Computed values

Calculations on a Ga atom (bonded to 4 O; to 5 O without the defect; 3.02 Å from the defect) at interstitial H (charge -1; as a hydroxyl; nearest metals In at 2.5 Å, In at 2.7 Å, Ga at 2.9 Å, In at 3.0 Å and Ga at 3.0 Å) in reduced-density amorphous InGaZnO$_{4}$ (ρ = 5.53 g cm⁻³) with r2SCAN (remark: not checked against measurements; a learned potential made the glass; it may ionize in a larger cell; metals trap two of the electrons, and in HSE06 such forms are almost never as stable as charge +1; without the cell's charged background, about 0.2 eV higher per unit of positive charge; with the core hole its sign may differ) yield an initial-state ΔBE(Ga 1s) vs. the Ga mean in the defect-free film of -0.25 eV and a change in the atom's initial-state Ga 1s binding energy on introducing the defect of -0.29 eV.